Calculated properties

When an interstitial K atom (K_i) in aluminum antimonide is calculated with DD-RSH-CAM + a hydrogenic model with r2SCAN's band mass (remark: a lower state may be missing; spin-orbit coupling matters here, and is left out; this method missed its lab check), the (0/+) thermodynamic transition level above the valence band edge is 1.76 eV and the donor ionization energy (0/+) is 0.03 eV. We ran DD-RSH-CAM on Be on Sb's site in stibnite Sb2S3 in Pnma (on the 4c site with 6 S neighbours at a mean 2.84 Å) (remark: this method missed its lab check) and found that its (-/+) thermodynamic transition level above the valence band edge is 0.73 eV and its (-/+) thermodynamic transition level below the conduction band edge is 1.09 eV. We ran G0W0@r2SCAN + r2SCAN+rVV10 relaxation energies on interstitial H in MgZnSe2 in P-4m2 (an ordered alloy) (remark: a lower state may be missing; the host's gap may be too narrow; not converged with the cell's size; not checked against measurements) and found that its (-/+) thermodynamic transition level above the valence band edge is 2.06 eV. When rhenium adatom on a free-standing trigonal-prismatic (2H) WSe2 monolayer is calculated with HSE06 (remark: the same atoms are lower as another defect; such values missed their lab check), the (0/+) thermodynamic transition level above the valence band edge is 0.45 eV, the donor ionization energy (0/+) is 1.62 eV, the CTL (+1/0) w.r.t. vacuum is -5.02 eV, the acceptor ionization energy (-/0) is 1.25 eV, the (-/0) thermodynamic transition level below the conduction band edge is 0.82 eV and the CTL (0/-1) w.r.t. vacuum is -4.22 eV. We ran r2SCAN on substitutional Li on the Al site (LiAl) in aluminum nitride (net spin 2 μB at charge 0 and 1 μB at charge -1) (remark: this method missed its lab check) and found that its acceptor ionization energy (-/0) is 0.65 eV and its (-/0) thermodynamic transition level below the conduction band edge is 4.25 eV. When substitutional Si on the N site (SiN) in indium nitride is calculated with DD-RSH-CAM (remark: an unsure finite-size correction; a charge may not be stable; this method missed its lab check), the (4+/5+) thermodynamic transition level above the valence band edge is 0.20 eV and the (4+/5+) thermodynamic transition level below the conduction band edge is 0.48 eV. When Cd on Ga's site next to Mg on Ga's site in zinc-blende GaP in F-43m (in its lowest form at each charge) is calculated with HSE06 (remark: not checked against measurements), the acceptor ionization energy (-/0) is 0.02 eV, the dε(0/-1)/dP, referenced to the VBM is 1 meV/GPa and the pressure dependence of the (0/-1) level depth below E_C, d(E_C − E_T)/dP is -22 meV/GPa. When interstitial Ta in Si2CN4 in Aea2 is calculated with G0W0@r2SCAN + r2SCAN relaxation energies (remark: a lower state may be missing; spin-orbit coupling matters here, and is left out; less sure for a partly filled d or f shell; a charge may not be stable; an unsure finite-size correction; the carriers may be the host's own; the host's gap may be too narrow; not converged with the cell's size; not checked against measurements), the (3+/4+) thermodynamic transition level above the valence band edge is 0.46 eV. We ran HSE06 on substitutional Si on the Cd site (SiCd) in CdMg3Te4 in P-43m (an ordered alloy) (remark: spin-orbit coupling matters here, and is left out; a charge may not be stable; the host's gap may be too narrow) and found that its acceptor ionization energy (-/0) is 2.74 eV and its (-/0) thermodynamic transition level below the conduction band edge is 0.02 eV. We ran r2SCAN+rVV10 with HSE06 band edges on substitutional Rh on the Pb site (RhPb) in galena (lead(II) sulfide) in Fm-3m (remark: spin-orbit coupling matters here, and is left out; less sure for a partly filled d or f shell; a charge may not be stable; this method missed its lab check) and found that its (2-/0) thermodynamic transition level above the valence band edge is 0.71 eV, its (2-/0) thermodynamic transition level below the conduction band edge is 0.09 eV, its (3-/2-) thermodynamic transition level above the valence band edge is 0.78 eV and its (3-/2-) thermodynamic transition level below the conduction band edge is 0.03 eV. We ran HSE06 on the Zn–C complex (ZnAl–CAl) in α-aluminum oxide in R-3c (in its lowest form at each charge) (remark: not checked against measurements) and found that its acceptor ionization energy (-/0) is 5.18 eV, its dε(0/-1)/dP, referenced to the VBM is -8 meV/GPa and its pressure dependence of the (0/-1) level depth below E_C, d(E_C − E_T)/dP is 59 meV/GPa. When the N–Ti complex (N_i–Ti_Hf) in monoclinic hafnia (net spin 1 μB at charge -2 and 0 μB at charge -3, in a metastable form at charge -2) is calculated with HISS (remark: one charge is never the lowest (negative U); the same atoms are lower as another defect; this method missed its lab check), the (3-/2-) thermodynamic transition level above the valence band edge is 3.49 eV and the (3-/2-) thermodynamic transition level below the conduction band edge is 3.09 eV. When As on O's site in tetragonal BaTiO3 in P4mm (on the 1b site with 2 Ti neighbours at a mean 2.05 Å) is calculated with HSE06 (remark: the perfect host is probably unstable at 0 K; an unsure finite-size correction; the host's gap is unsure; not checked against measurements), the (5+/7+) thermodynamic transition level above the valence band edge is 1.31 eV and the (5+/7+) thermodynamic transition level below the conduction band edge is 2.04 eV. We ran DD-r2SCAN on the H–Ta complex (H_i–Ta_Hf) in HZO in Pc (net spin 0 μB at charge 0 and 1 μB at charge -1, in a metastable form at charge -1) and found that its acceptor ionization energy (-/0) is 5.14 eV and its (-/0) thermodynamic transition level below the conduction band edge is 1.19 eV. When an interstitial As atom (As_i) in Al7ScN8 in Cm (an ordered alloy) is calculated with HSE06 (remark: a lower state may be missing; the host's gap may be too narrow; not converged with the cell's size; this method missed its lab check), the acceptor ionization energy (-/0) is 3.11 eV and the (-/0) thermodynamic transition level below the conduction band edge is 2.23 eV. We ran G0W0@r2SCAN + r2SCAN relaxation energies on substitutional Se on the F site (SeF) in tetragonal magnesium fluoride (remark: the host's gap may be too narrow; not converged with the cell's size; not checked against measurements) and found that its acceptor ionization energy (-/0) is 7.82 eV. We ran DD-r2SCAN on interstitial C in monoclinic ZrO2 in P21/c (net spin 1 μB at charge -1 and 0 μB at charge -2, in a metastable form at charge -1) (remark: one charge is never the lowest (negative U)) and found that its (2-/-) thermodynamic transition level above the valence band edge is 3.65 eV and its (2-/-) thermodynamic transition level below the conduction band edge is 2.36 eV. We ran r2SCAN on the S–B complex (SGe–BGe) in germanium (in its lowest form at each charge) and found that its (0/+) thermodynamic transition level above the valence band edge is 0.20 eV, its dε(+1/0)/dP, referenced to the VBM is -27 meV/GPa and its pressure dependence of the (+1/0) level depth below E_C, d(E_C − E_T)/dP is 74 meV/GPa. We ran HISS on the F–Al complex (F_i–Al_Si) in α-quartz silica in P3_221 (net spin 1 μB at charge -1 and 0 μB at charge -2) (remark: it has rearranged away from the named sites; the pair isn't bound at some charges; this method missed its lab check) and found that its (2-/-) thermodynamic transition level above the valence band edge is 4.16 eV and its (2-/-) thermodynamic transition level below the conduction band edge is 4.82 eV. We ran r2SCAN+rVV10 with HSE06 band edges on interstitial Ni in BiSbTe3 in P2/m (an ordered alloy) (remark: an unsure finite-size correction; a lower state may be missing; spin-orbit coupling matters here, and is left out; less sure for a partly filled d or f shell; a charge may not be stable; this method missed its lab check) and found that its (0/2+) thermodynamic transition level above the valence band edge is 0.12 eV and its (0/2+) thermodynamic transition level below the conduction band edge is 0.49 eV. We ran HSE06 on substitutional Cu on the Al site (CuAl) in Al2SbAs in P-4m2 (an ordered alloy) (remark: spin-orbit coupling matters here, and is left out; less sure for a partly filled d or f shell; this method missed its lab check) and found that its acceptor ionization energy (-/0) is 0.37 eV, its (-/0) thermodynamic transition level below the conduction band edge is 0.97 eV, its (2-/-) thermodynamic transition level above the valence band edge is 0.97 eV and its (2-/-) thermodynamic transition level below the conduction band edge is 0.37 eV. We ran HSE06 on interstitial C neighboring substitutional vanadium on the Si site in 4H-silicon carbide in P6_3mc (in its lowest form at each charge) (remark: the spin is unsure; not checked against measurements) and found that its (0/+) thermodynamic transition level above the valence band edge is 1.27 eV, its dε(+1/0)/dP, referenced to the VBM is 8 meV/GPa and its pressure dependence of the (+1/0) level depth below E_C, d(E_C − E_T)/dP is -5 meV/GPa. We ran r2SCAN with HSE06 band edges on substitutional Re on the Y site (ReY) in rhombohedral yttrium oxyfluoride in R-3m (remark: spin-orbit coupling matters here, and is left out; less sure for a partly filled d or f shell; the host's gap may be too narrow) and found that its (2-/-) thermodynamic transition level above the valence band edge is 5.43 eV, its (2-/-) thermodynamic transition level below the conduction band edge is 1.21 eV, its (3-/2-) thermodynamic transition level above the valence band edge is 5.80 eV and its (3-/2-) thermodynamic transition level below the conduction band edge is 0.84 eV. We ran HISS on the vacancy–Se complex (VAs–SeAs) in gallium arsenide (net spin 1 μB at charge +1 and 0 μB at charge 0) (remark: one charge is never the lowest (negative U); this method missed its lab check) and found that its (0/+) thermodynamic transition level above the valence band edge is 0.62 eV and its donor ionization energy (0/+) is 1.10 eV. When Rh on Zr's site in ZrSiO4 in I41/amd is calculated with r2SCAN with HSE06 band edges (remark: less sure for a partly filled d or f shell; an unsure finite-size correction; the carriers may be the host's own; a charge may not be stable; the host's gap may be too narrow), the (4-/3-) thermodynamic transition level above the valence band edge is 5.96 eV and the (4-/3-) thermodynamic transition level below the conduction band edge is 0.49 eV. When substitutional Ta on the Al site (TaAl) in Al7BN8 in Cm (an ordered alloy, on the 4b site with 4 N neighbours at a mean 1.90 Å) is calculated with r2SCAN with HSE06 band edges (remark: spin-orbit coupling matters here, and is left out; less sure for a partly filled d or f shell; a charge may not be stable; the carriers may be the host's own; the host's gap may be too narrow), the (2-/-) thermodynamic transition level above the valence band edge is 4.88 eV and the (2-/-) thermodynamic transition level below the conduction band edge is 0.21 eV. When the vacancy–N complex (VZn–NO) in zinc oxide (net spin 1 μB at charge 0 and 2 μB at charge -1, in a metastable form at charge 0) is calculated with DD-r2SCAN (remark: one charge is never the lowest (negative U); may be a broken-symmetry spin state), the acceptor ionization energy (-/0) is 1.24 eV and the (-/0) thermodynamic transition level below the conduction band edge is 2.11 eV. We ran r2SCAN with HSE06 band edges on substitutional Rh on the Sr site (RhSr) in tausonite (STO) (remark: less sure for a partly filled d or f shell; the host's gap is unsure) and found that its (2+/3+) thermodynamic transition level above the valence band edge is 0.70 eV, its (2+/3+) thermodynamic transition level below the conduction band edge is 2.63 eV, its (+/2+) thermodynamic transition level above the valence band edge is 0.97 eV and its (+/2+) thermodynamic transition level below the conduction band edge is 2.36 eV. When an extra Ta atom in amorphous SiO2 (mean over cells' lowest sites) is calculated with r2SCAN (remark: not checked against measurements; a learned potential made the glass), the (2+/3+) thermodynamic transition level above the valence band edge is 1.18 eV, the (+/2+) thermodynamic transition level above the valence band edge is 2.10 eV and the (0/+) thermodynamic transition level above the valence band edge is 3.32 eV. We ran DD-r2SCAN on Al on the As site (AlAs) in aluminum arsenide (net spin 2 μB at charge +2 and 3 μB at charge +1) (remark: one charge is never the lowest (negative U)) and found that its (+/2+) thermodynamic transition level above the valence band edge is 0.11 eV and its (+/2+) thermodynamic transition level below the conduction band edge is 2.24 eV. When the Si–Bi complex (Si_i–Bi_Si) in silicon (in its lowest form at each charge) is calculated with HSE06, the acceptor ionization energy (-/0) is 0.88 eV, the dε(0/-1)/dP, referenced to the VBM is -13 meV/GPa and the pressure dependence of the (0/-1) level depth below E_C, d(E_C − E_T)/dP is -4 meV/GPa. We ran HISS on the O–H complex (O_i–H_i) in monoclinic gallium(III) oxide (net spin 1 μB at charge +2 and 0 μB at charge +1) (remark: the pair isn't bound at some charges; this method missed its lab check) and found that its (+/2+) thermodynamic transition level above the valence band edge is 1.41 eV and its (+/2+) thermodynamic transition level below the conduction band edge is 3.98 eV.